FeCoIn (No. 107) was studied in DFT-HSE06, where its net moment equals 1.62 μB per atom.